[DFT (r2SCAN)] monoclinic Cs5H3F2 (#12), ε_biax = +2.4% in the (001) plane: lattice constant a = 14.87 Å, b-axis lattice constant = 4.485 Å, c-axis length = 10.62 Å, mass per unit volume = 3.811 g/cm^3, mean distance to the closest neighbouring atom = 3.063 Å, minimum first-shell distance around Cs = 3.024 Å
[hybrid DFT (HSE06)] rhombohedral ScBiAl2O6 (#146): calculated band gap = 4.2 eV
[DFT-PBEsol] tetragonal Ca2Ir2GaSi (#99): minimum optical phonon frequency ω_min at the Γ point (imaginary modes negative) = 126.4 1/cm, ab-plane electron-phonon resistivity at 300 K = 30.38 μΩ cm, phonon contribution to the c-axis resistivity at 300 K = 33.65 μΩ cm, EPC constant λ = 0.250, mean free path le of conduction electrons at 300 K = 7.048 nm
[DFT (r2SCAN)] Na2MgZnB2N4 (C222): static εr = 8
[optB88-vdW] Ba3Sn2S7 (I4/mmm): DOS within ~0.4 eV of EF = 0.340 states/eV per atom
[hybrid DFT (HSE06)] orthorhombic Ta3MoSi2 (#65) (remark: without LO-TO splitting): highest phonon wavenumber at q = 0 (without LO–TO splitting) = 361 1/cm
[r2SCAN+rVV10] monoclinic CdHgZn3S3Te2 (#8): mean atomic volume = 25 A^3/atom
[DFT-PBEsol] trigonal LiYS2 (#156): minimum optical phonon frequency ω_min at the Γ point (imaginary modes negative) = 153.2 1/cm, one-third of the trace of the high-frequency dielectric tensor = 5.271, n_avg (long-wavelength limit, mean over directions) = 2.296, birefringence n∥ − n⊥ relative to the optic axis = -0.343
[DFT-PBEsol] TaNb3Co4Ge4 (P-43m): effective mass of electrons = 0.24 m0
[DFT-PBEsol] tetragonal CdZrZn2 (#123): mean atomic volume = 17 A^3/atom
[hybrid DFT (HSE06)] rhombohedral ZnIn2SiO6 (#148): calculated smallest direct gap = 3.514 eV
[DFT-PBEsol] tetragonal BeCu2SnTe4 (#82): elastic constant C44 = 33.98 GPa, polycrystalline Poisson's ratio ν (Hill average) = 0.302, polycrystalline longitudinal elastic wave velocity vl = 3.865 km s⁻¹, aggregate shear-wave velocity VS = 2.060 km s⁻¹, elastic-constant Debye temperature TD = 230.3 K
[DFT-PBEsol] B2 LuZn: DOS within ~0.2 eV of EF = 0.847 states/eV per atom, average Fermi velocity = 3.998 10⁵ m/s, G_VRH = 41.91 GPa, polycrystalline Young's modulus (Hill) = 106.1 GPa, elastic constant C11 = 109.0 GPa, elastic constant C12 = 58.49 GPa
[MACE-MPA-0 (machine-learned potential)] tetragonal Cd3SnSe4 (#121), uniaxial strain ε = -1% along [100] (remark: without LO-TO splitting): highest phonon wavenumber at q = 0 (without LO–TO splitting) = 152 1/cm
[DFT-PBEsol] CdZn7Se2Te6 (Pmm2), -0.8% biaxial strain in the (010) plane (remark: without LO-TO splitting): highest phonon wavenumber at q = 0 (without LO–TO splitting) = 207 1/cm
[DFT-PBEsol] trigonal VCr2SiC4 (#156): formation energy per atom = 0.2 eV per atom